First-principles data

formula & symmetry & case & method & remark & result \\
\hline
tetragonal In$_4$Pd$_2$Rh & I4/mmm, tetragonal & - & vdW-DF3-opt2 & - & electronic density of states near the Fermi level (within about 0.4 eV) 0.497 states/eV per atom \\
AlB2-type TiB$_2$ & P6/mmm, hexagonal & N$_{B}$, 1 out of 16 & PBEsol & - & electronic density of states near the Fermi level (within about 0.4 eV) 0.249 states/eV per atom \\
Sc3CuZn3Si2 & P31m & Ga substituting for Si, 1 in 6 & r2SCAN+rVV10+SOC & - & electronic density of states near the Fermi level (within about 0.4 eV) 0.295 states/eV per atom \\
trigonal CdYbGe & P31m, trigonal & - & HSE06 & - & electronic density of states near the Fermi level (within about 0.4 eV) 0.094 states/eV per atom \\
Mo$_3$NbS$_8$ & - & V$_{Mo}$[0] (site 3 of 3) in a sheet, supercell of 36 atoms & r2SCAN & - & electronic density of states near the Fermi level (within about 0.4 eV) 0.374 states/eV per atom \\
Ti2S3 & R-3 & P substituting for S, 1 in 18 & GFN1-xTB (tight binding) & - & electronic density of states near the Fermi level (within about 0.4 eV) 2.536 states/eV per atom \\
tetragonal Al$_8$Au$_4$CaSi & P4mm, tetragonal & V$_{Au}$[0] (site 3 of 4), supercell of 28 atoms & r2SCAN+rVV10 & - & electronic density of states near the Fermi level (within about 0.4 eV) 0.271 states/eV per atom \\
TiCu2 & P6/mmm & Zr substituting for Ti, 1 in 9 & PBEsol & - & electronic density of states near the Fermi level (within about 0.4 eV) 0.683 states/eV per atom \\
YPt2Cu & I4/mmm & Lu substituting for Y, 1 in 8 & PBEsol & - & electronic density of states near the Fermi level (within about 0.4 eV) 0.347 states/eV per atom \\
intermetallic ErPd2In & Fm-3m & neutral In-on-Er antisite defect, calculated in a cell of 32 atoms & vdW-DF2 & doubtful & electronic density of states near the Fermi level (within about 0.4 eV) 1.183 states/eV per atom \\
trigonal V$_2$W$_2$S$_5$Te$_3$ & P3m1, trigonal & Nb$_{W}$ (next to 6 Te), 1 out of 6 & rev-vdW-DF2 & - & electronic density of states near the Fermi level (within about 0.4 eV) 0.480 states/eV per atom; spin polarisation near the Fermi level -16.19 %; cell spin magnetic moment 4.417 μ_B; largest local spin magnetic moment μ$_{spin}$ 0.753 μ_B \\
rhombohedral NbTi$_4$CN$_4$ & R3m, rhombohedral & V$_{N}$[0] (site 4 of 4), supercell of 40 atoms & r2SCAN & - & electronic density of states near the Fermi level (within about 0.4 eV) 0.389 states/eV per atom \\
rhombohedral CrMo$_3$Hf$_2$ & R-3m, rhombohedral & - & r2SCAN+rVV10 & - & electronic density of states near the Fermi level (within about 0.4 eV) 0.572 states/eV per atom \\
trigonal W$_2$Si & P-31m, trigonal & - & TPSS & - & electronic density of states near the Fermi level (within about 0.4 eV) 0.436 states/eV per atom \\
orthorhombic Al$_6$PtRh$_5$ & Cmmm, orthorhombic & V$_{Al}$[0] (next to 6 Al, 2 Pt and 6 Rh), supercell of 36 atoms & vdW-DF & - & electronic density of states near the Fermi level (within about 0.4 eV) 0.285 states/eV per atom \\
tetragonal GaIr$_2$Ca$_2$Si & P4mm, tetragonal & - & OFR2 & - & electronic density of states near the Fermi level (within about 0.4 eV) 0.404 states/eV per atom \\
triclinic Al$_{10}$CuMo & P-1, triclinic & V$_{Al}$[0] (next to 9 Al and 3 Cu), supercell of 36 atoms & r2SCAN & - & electronic density of states near the Fermi level (within about 0.4 eV) 0.454 states/eV per atom \\
trigonal VMo$_3$S$_5$Se$_3$ & P3m1, trigonal & - & r2SCAN & - & electronic density of states near the Fermi level (within about 0.4 eV) 0.102 states/eV per atom; spin polarisation near the Fermi level -46.19 %; largest local spin magnetic moment μ$_{spin}$ 0.952 μ_B \\
hexagonal Mo$_5$V$_3$N$_8$ & P-6m2, hexagonal & In$_{Mo}$ (site 1 of 3), doped with 6.67% indium & HLE17 & - & electronic density of states near the Fermi level (within about 0.4 eV) 0.492 states/eV per atom \\
monoclinic In$_4$SiGeO$_2$ & C2, monoclinic & - & optB88-vdW & doubtful: the average over energy may be far from the value at the Fermi level itself, and can even change the other way & electronic density of states near the Fermi level (within about 0.4 eV) 0.148 states/eV per atom \\
orthorhombic Pt$_8$WMo$_3$ & Immm, orthorhombic & - & PBEsol & - & electronic density of states near the Fermi level (within about 0.4 eV) 0.791 states/eV per atom; formation energy referenced to the P6/mmm phases of MoPt$_2$ and WPt$_2$ -0.896 meV atom⁻¹ \\
CoAg7 & Fmmm & - & HSE12s & - & electronic density of states near the Fermi level (within about 0.4 eV) 0.236 states/eV per atom; spin polarisation near the Fermi level -3.44 %; largest local spin magnetic moment μ$_{spin}$ 2.057 μ_B \\
hexagonal MgB$_2$ & - & Ag$_{Mg}$, 1 out of 24 & r2SCAN+rVV10 & - & electronic density of states near the Fermi level (within about 0.4 eV) 0.206 states/eV per atom \\
Y3AlN & Cmcm & - & LDA & - & electronic density of states near the Fermi level (within about 0.4 eV) 0.754 states/eV per atom \\